With GGA-PBE, we obtain for GeSn2N4 [Pm] (at 4 GPa) (remark: doubtful) a reciprocal of the direction-averaged inverse hole effective mass of 1.937 m₀.
Calculations on ordered W<sub>0.25</sub>Mo<sub>0.75</sub>STe [Pm] with LDA yield a reciprocal of the direction-averaged inverse hole effective mass of 1.224 m₀.
With GGA-PBEsol, we obtain for ordered Mg<sub>0.25</sub>Cd<sub>0.5</sub>Zn<sub>0.25</sub>O [R3m] (remark: doubtful: the gap is so narrow that the bands may be inverted) a reciprocal of the direction-averaged inverse hole effective mass of 0.227 m₀.
Calculations on ordered In<sub>0.5</sub>Ga<sub>0.5</sub>P<sub>0.75</sub>As<sub>0.25</sub> [Pm] with PBE+D3 yield a reciprocal of the direction-averaged inverse hole effective mass of 0.155 m₀.
Calculations on TaNbV2O10 [Pm] with PW91 yield a reciprocal of the direction-averaged inverse hole effective mass of 2.474 m₀.
Calculations on ordered In<sub>0.25</sub>Ga<sub>0.75</sub>Se<sub>0.5</sub>S<sub>0.5</sub> [P3m1] (biaxially strained by +3.6% in the (10-10) plane) with PBE+D3(BJ) yield a reciprocal of the direction-averaged inverse hole effective mass of 0.332 m₀, a strain-induced change in total energy of 10.86 meV atom⁻¹ and a mean in-plane normal stress in the tension-positive convention of 1.928 GPa.
Calculations on Cd3MgSe3Te [P3m1] with GGA-PBE yield a reciprocal of the direction-averaged inverse hole effective mass of 0.308 m₀.
With GGA-PBEsol, we obtain for Mg4GeSnO8 [P2/m] a reciprocal of the direction-averaged inverse hole effective mass of 1.704 m₀, a polycrystalline shear modulus in the Voigt-Reuss-Hill approximation of 90.70 GPa, a Young's modulus (Voigt–Reuss–Hill average) of 224.6 GPa, a Voigt-Reuss-Hill Poisson ratio ν<sub>VRH</sub> of 0.238 and a polycrystalline P-wave velocity of 7.472 km/s.